Simulation summary

gas-phase dissociative electron attachment e⁻ + Cu(acac)(CO) → Cu(CO) + acac⁻, acac: acetylacetonato | ωB97M-V//ωB97X-D3(BJ) (remark: not checked against measurements) | 0 K thermochemical threshold energy: 1.77 eV
the gas-phase dissociative electron attachment e⁻ + SiF2I → SiFI⁻ + F | CCSD(T)//ωB97X-D3(BJ) (remark: not checked against measurements) | 0 K thermochemical threshold energy: 3.51 eV
the gas-phase dissociative ionization e⁻ + NbCl3 → NbCl2⁺ + Cl + 2 e⁻ | B2GP-PLYP-D3(BJ)//ωB97X-D3(BJ) (remark: not checked against measurements) | 0 K thermochemical threshold energy: 12.34 eV
the gas-phase ion-pair formation e⁻ + NbCl3 → NbCl2⁺ + Cl⁻ + e⁻ | r2SCAN-D4//ωB97X-D3(BJ) (remark: not checked against measurements) | 0 K thermochemical threshold energy: 8.82 eV
gas-phase dissociative electron attachment e⁻ + InMe3(C2H4) → InMe2(C2H4) + CH3⁻ | CCSD(T)//ωB97X-D3(BJ) (remark: not checked against measurements) | 0 K thermochemical threshold energy: 2.68 eV
gas-phase dissociative electron attachment e⁻ + BH(OtBu) → BH + OtBu⁻ | PBE0-D3(BJ)//ωB97X-D3(BJ) (remark: not checked against measurements) | 0 K thermochemical threshold energy: 3.70 eV
gas-phase dissociative electron attachment e⁻ + PMe2(NCO) → PMe(NCO) + CH3⁻ | PBE0-D3(BJ)//ωB97X-D3(BJ) (remark: not checked against measurements) | 0 K thermochemical threshold energy: 3.01 eV
gas-phase dissociative ionization e⁻ + ZrCp(OH)3 → ZrCp(OH)2⁺ + OH + 2 e⁻ | ωB97M-V//ωB97X-D3(BJ) (remark: not checked against measurements) | 0 K thermochemical threshold energy: 10.95 eV
gas-phase electron-impact dissociative ionization e + YCl2 → YCl⁺ + Cl + 2e | B2GP-PLYP-D3(BJ)//ωB97X-D3(BJ) (remark: not checked against measurements) | 0 K thermochemical threshold energy: 11.46 eV
gas-phase dissociative electron attachment e⁻ + Si(O)Me2 → Si(O)Me + CH3⁻ | PBE0-D3(BJ)//ωB97X-D3(BJ) (remark: not checked against measurements) | 0 K thermochemical threshold energy: 3.61 eV
gas-phase DEA reaction GaH(OH) + e⁻ → Ga(OH) + H⁻ | PBE0-D3(BJ)//ωB97X-D3(BJ) (remark: not checked against measurements) | 0 K thermochemical threshold energy: 0.47 eV
electron-impact ion-pair formation from gas-phase GeH3F giving GeH2F⁺ and H⁻ | PBE0-D3(BJ)//ωB97X-D3(BJ) (remark: not checked against measurements) | 0 K thermochemical threshold energy: 11.15 eV